An O atom (bonded to H and C, and to Ru of the surface; donating an H bond to O) of intact adsorbed 2,2,6,6-tetramethyl-3,5-heptanedione (enol) on bare Ru(0001) (coverage 0.63 per nm²) was studied in r2SCAN on r2SCAN+rVV10 geometries, where its ground-state q_Bader(O) equals -1.18 e, its Bader charge on core-ionised O, counting the hole's positive charge equals -0.77 e and its ΔN_Bader of the adsorbate (core-hole state minus ground state, overestimates charge transfer) equals 0.68.